When CaNi<sub>4</sub>Sn<sub>2</sub> in I4/mcm is calculated with r2SCAN, the frequency of the highest optical mode at q = 0 neglecting LO–TO splitting is 265 cm^-1, the min. optical phonon freq. is 89 cm^-1 and the in-phase vibration frequency of Ca and its periodic replicas is 157 cm^-1.